r2SCAN+rVV10 predicts that wurtzite-type GaN with strontium substituted on 25% and hafnium on 25% of the cation sites (zero external stress, single Ga$_{24}$Sr$_{12}$Hf$_{12}$N$_{48}$ SQS cell, concerted ferroelectric switching via layered hexagonal geometry) has a cell volume per cation at the saddle point of 28.04 Å3, a transition-state c/a ratio of 1.263 and a calculated electronic band gap (at the transition state) of 1.4 eV.
r2SCAN+rVV10 gives wurtzite-type ZnO containing 2.08 at.% substitutional sulfur on an anion basis (zero stress, Zn$_{48}$O$_{47}$S supercell, lowest-energy unconstrained polarization switching path found for 48 formula units) a cell volume per cation at the saddle point of 24.19 Å3, a transition-state c/a ratio of 1.614 and a calculated electronic band gap (at the transition state) of 1.2 eV.
r2SCAN+rVV10 gives polar o-HfO$_{2}$ with 6.25% of the cations replaced by Lu and 1.56% of the O sites left vacant as compensation (biaxially strained (+2%) (111) film, single Hf$_{30}$Lu$_{2}$O$_{63}$ SQS, coherent polarization reversal, O-crossing path through Pbcm (cation planes traversed)) a cell volume per cation at the saddle point of 33.56 Å3 and a calculated electronic band gap (at the transition state) of 3.8 eV.
r2SCAN+rVV10 gives Al,W-codoped polar orthorhombic Hf$_{0.5}$Zr$_{0.5}$O$_{2}$ (Pca2₁) with 6.25% Al and 3.12% W on the cation sites (zero external stress, one special quasi-random Zr$_{15}$Hf$_{14}$Al$_{2}$WO$_{64}$ cell, domain-wall-free switching with interchange of the spacer and polar layers) (remark: another path to the same state is lower) a cell volume per cation at the saddle point of 35.11 Å3 and a calculated electronic band gap (at the transition state) of 3.2 eV.
r2SCAN+rVV10 predicts that orthorhombic antipolar HfO$_{2}$ (space group No. 61, Pbca) containing beryllium on 3.12% of its cation sites and charge-balancing oxygen vacancies on 1.56% of its O sites (0% biaxial strain relative to the polar phase's (001) plane, lowest-energy orientation for this phase, one Hf$_{31}$BeO$_{63}$ SQS cell) has a cell volume normalized per cation site of 32.91 Å3 and an average in-plane stress (positive = tensile, negative = compressive) of 0.7 GPa.
r2SCAN+rVV10 predicts that wurtzite-type GaN with magnesium substituted on 8.33% and tantalum on 4.17% of the cation sites (zero pressure, single Ga$_{42}$Mg$_{4}$Ta$_{2}$N$_{48}$ SQS realization, lowest switching path found with all atoms free to move independently, 48 f.u.) has a cell volume per cation at the saddle point of 23.62 Å3, a transition-state c/a ratio of 1.639 and a calculated electronic band gap (at the transition state) of 2.0 eV.
r2SCAN+rVV10 predicts that Pca2₁ ZrO$_{2}$ with 3.12% Y on cation sites and 1.56% H on anion sites (zero stress, single Zr$_{31}$YO$_{63}$H SQS, homogeneous polarization switching via Pbcm, O ions crossing the cation planes) has a cell volume per cation at the saddle point of 33.19 Å3 and a calculated electronic band gap (at the transition state) of 4.5 eV.
r2SCAN+rVV10 predicts that Pca2₁ ZrO$_{2}$ with 6.25% La on cation sites and 3.12% F on anion sites (zero stress, single Zr$_{30}$La$_{2}$O$_{62}$F$_{2}$ SQS, homogeneous polarization switching via Pbcm, O ions crossing the cation planes) has a cell volume per cation at the saddle point of 34.01 Å3 and a calculated electronic band gap (at the transition state) of 4.4 eV.
r2SCAN+rVV10 gives La,W-codoped polar orthorhombic ZrO$_{2}$ (Pca2₁) with 12.5% La and 6.25% W on the cation sites (zero pressure, single Zr$_{26}$La$_{4}$W$_{2}$O$_{64}$ SQS realization, lowest switching path found with all atoms free to move independently, 32 f.u.) a cell volume per cation at the saddle point of 35.74 Å3 and a calculated electronic band gap (at the transition state) of 2.9 eV.
r2SCAN+rVV10 gives Ba,W-codoped polar orthorhombic ZrO$_{2}$ (Pca2₁) with 3.12% Ba and 3.12% W on the cation sites (fully relaxed, one Zr$_{30}$BaWO$_{64}$ SQS, uniform switching through the tetragonal P4_2/nmc structure) a cell volume per cation at the saddle point of 34.65 Å3 and a calculated electronic band gap (at the transition state) of 3.1 eV.
r2SCAN+rVV10 predicts that polar o-HfO$_{2}$ with 6.25% of the cations replaced by Ca and 3.12% of the O sites left vacant as compensation ((001) film, equibiaxial strain -2%, one SQS realization (Hf$_{30}$Ca$_{2}$O$_{62}$), lowest unconstrained path found for polarization switching in 32 f.u.) has a cell volume per cation at the saddle point of 32.68 Å3 and a calculated electronic band gap (at the transition state) of 4.1 eV.
r2SCAN+rVV10 gives wurtzite-structure ZnO with 4.17% cation-site occupancy by cerium and 4.17% charge-compensating metal-site vacancies (zero pressure, one Zn$_{44}$Ce$_{2}$O$_{48}$ SQS) a cell volume normalized per cation site of 23.43 Å3, an axial ratio c/a of 1.626 and an average internal parameter u of 0.3729.
r2SCAN+rVV10 gives polar o-HfO$_{2}$ with 6.25% of the cations replaced by Gd and 1.56% of the O sites left vacant as compensation ((111) film with ε$_{xx}$ = ε$_{yy}$ = +2% in the film plane, one Hf$_{30}$Gd$_{2}$O$_{63}$ SQS supercell, all polar units switched together via the tetragonal phase) (remark: the tetragonal structure is no minimum here, so the path may pass by others; 4f levels left out) a cell volume per cation at the saddle point of 34.03 Å3 and a calculated electronic band gap (at the transition state) of 4.0 eV.
r2SCAN+rVV10 gives wurtzite-type GaN with strontium substituted on 4.17% and zirconium on 4.17% of the cation sites (zero external stress, single Ga$_{44}$Sr$_{2}$Zr$_{2}$N$_{48}$ SQS cell, concerted ferroelectric switching via layered hexagonal geometry) a cell volume per cation at the saddle point of 23.09 Å3, a transition-state c/a ratio of 1.405 and a calculated electronic band gap (at the transition state) of 1.7 eV.
r2SCAN+rVV10 gives Ca/Si co-doped zinc-blende Al$_{0.67}$Sc$_{0.33}$N (2.08% Ca and 2.08% Si, as fractions of cation sites) (zero pressure, one Al$_{30}$Sc$_{16}$SiCaN$_{48}$ SQS) a cell volume normalized per cation site of 23.45 Å3.
r2SCAN+rVV10 predicts that HfO$_{2}$, tetragonal, S.G. P42/nmc, cation sites 3.12% Sc and 3.12% P (zero pressure, one Hf$_{30}$ScPO$_{64}$ SQS) has a cell volume normalized per cation site of 32.94 Å3.
r2SCAN+rVV10 predicts that polar orthorhombic (Pca21) HfO2 with Er on 6.25% of the cation sites and compensating vacancies on 1.56% of the O sites ((001) film at -2% biaxial strain, one quasi-random Hf30Er2O63 cell, uniform polarization reversal with oxygen crossing the cation planes, through Pbcm) (remark: 4f levels left out) has a cell volume per cation at the saddle point of 32.34 Å3 and a calculated electronic band gap (at the transition state) of 3.5 eV.
r2SCAN+rVV10 predicts that Ge,Ti-codoped polar orthorhombic ZrO$_{2}$ (Pca2₁) with 6.25% Ge and 6.25% Ti on the cation sites (zero pressure, one Zr$_{28}$Ge$_{2}$Ti$_{2}$O$_{64}$ SQS) (remark: the polar phase is strongly distorted) has a cell volume normalized per cation site of 33.82 Å3 and a mean anion polar displacement (fluorite reference) of 0.164 Å.
r2SCAN+rVV10 predicts that Pca2₁ Hf$_{0.5}$Zr$_{0.5}$O$_{2}$ with 6.25% Al on cation sites and 3.12% F on anion sites (zero pressure, one Hf$_{15}$Zr$_{15}$Al$_{2}$O$_{62}$F$_{2}$ SQS) has a cell volume normalized per cation site of 33.36 Å3 and a mean anion polar displacement (fluorite reference) of 0.252 Å.
r2SCAN+rVV10 gives orthorhombic antipolar ZrO$_{2}$ (space group No. 61, Pbca) containing indium on 6.25% of its cation sites and charge-balancing oxygen vacancies on 1.56% of its O sites (+2% biaxial strain relative to the polar phase's (111) plane, lowest-energy orientation for this phase, one Zr$_{30}$In$_{2}$O$_{63}$ SQS cell) a cell volume normalized per cation site of 34.67 Å3 and an average in-plane stress (positive = tensile, negative = compressive) of 7.5 GPa.
r2SCAN+rVV10 gives non-polar orthorhombic Hf$_{0.75}$Zr$_{0.25}$O$_{2}$ (space group Pbcn) doped with 6.25 cat.% Ti (zero pressure, one Hf$_{23}$Zr$_{7}$Ti$_{2}$O$_{64}$ SQS) a cell volume normalized per cation site of 36.13 Å3.
r2SCAN+rVV10 predicts that wurtzite ZnO with Al on 12.5% of the cation sites and compensating vacancies on 6.25% of the cation sites (stress-free, one quasi-random Zn39Al6O48 cell, lowest unconstrained path found for polarization reversal in 48 formula units) has a cell volume per cation at the saddle point of 23.27 Å3, a transition-state c/a ratio of 1.605 and a calculated electronic band gap (at the transition state) of 1.6 eV.
r2SCAN+rVV10 gives orthorhombic antipolar Hf$_{0.5}$Zr$_{0.5}$O$_{2}$ (space group No. 61, Pbca) containing gadolinium on 12.5% of its cation sites and charge-balancing oxygen vacancies on 3.12% of its O sites (+2% biaxial strain relative to the polar phase's (111) plane, lowest-energy orientation for this phase, one Hf$_{14}$Zr$_{14}$Gd$_{4}$O$_{62}$ SQS cell) a cell volume normalized per cation site of 34.94 Å3 and an average in-plane stress (positive = tensile, negative = compressive) of 5.4 GPa.
r2SCAN+rVV10 predicts that polar orthorhombic (Pca21) Hf$_{0.5}$Zr$_{0.5}$O$_{2}$ with Se on 6.25% of the anion sites (zero stress, single Hf$_{16}$Zr$_{16}$O$_{60}$Se$_{4}$ SQS, homogeneous polarization switching via Pbcm, O ions crossing the cation planes) has a cell volume per cation at the saddle point of 34.73 Å3 and a calculated electronic band gap (at the transition state) of 2.1 eV.